First-principles data

formula, space group, theory, remark, total magnetic moment per atom [μ_B/atom]
YAl, "Cmcm, orthorhombic", DFT (PBE), -, 0.10
Lu3GaO6, "P2_1/c, monoclinic", HSE06 hybrid DFT, -, 0.00
MgFe5As3, "P4/nmm, tetragonal", r2SCAN meta-GGA, the magnetic order is undecided, 0.00
CsAgBr3, "P6_3/mmc, hexagonal", r2SCAN meta-GGA, -, 0.00